{"formula": "elementary step Ir(MeNC(Me)NMe)(CO)2* → Ir(CH3NC(CH3)NCH2)(CO)2* + H* on an B-precovered (23.6 nm⁻²) Ir(111) slab", "case": "1.61 nm² cell, Me-amd: N,N'-dimethylacetamidinate", "xc": "harmonic transition-state theory on rev-vdW-DF2", "remark": "this method missed its lab check on clean surfaces' barriers; the surface itself rearranges; the layer rearranges into a higher form than its reference, and a lower one may exist; the search may have missed a lower arrangement of the layer; the barrier may be too low, as DFT didn't follow the whole path", "log10 of the forward rate constant in s⁻¹ (200 °C)": 3.6, "log10 of the forward rate constant in s⁻¹ (300 °C)": 5.0, "log10 of the forward rate constant in s⁻¹ (400 °C)": 6.1, "log10 of the backward rate constant in s⁻¹ (300 °C, per site at unit coverages)": -13.9, "log10 of the reaction probability per collision from the gas (300 °C)": 0.0}
{"formula": "the reaction CH3CH2I* → CH2CH2I* + H* on Rh(111) precovered with 9.9 F per nm²", "case": "1.01 nm² cell", "xc": "harmonic transition-state theory on rev-vdW-DF2", "remark": "this method missed its lab check on clean surfaces' barriers; the barrier may be too high, as the path starts above the reactants' lowest state", "log10 of the forward rate constant in s⁻¹ (200 °C)": 2.4, "log10 of the forward rate constant in s⁻¹ (300 °C)": 4.0, "log10 of the forward rate constant in s⁻¹ (400 °C)": 5.2, "log10 of the backward rate constant in s⁻¹ (300 °C, per site at unit coverages)": 8.7}
{"formula": "MoO2Br2* → MoOBr2* + O* on Mo(321) precovered with 7.2 CH3/nm²", "case": "1.11 nm² cell", "xc": "harmonic transition-state theory on optB88-vdW//rev-vdW-DF2", "remark": "the same calculation in rev-vdW-DF2 missed its lab check on clean surfaces' barriers; the layer rearranges into a higher form than its reference, and a lower one may exist; the barrier may be too high, as the path starts above the reactants' lowest state; the search may have missed a lower arrangement of the layer; may be too fast, as any rise to the separated fragments isn't counted", "log10 of the forward rate constant in s⁻¹ (200 °C)": 2.3, "log10 of the forward rate constant in s⁻¹ (300 °C)": 4.1, "log10 of the forward rate constant in s⁻¹ (400 °C)": 5.4}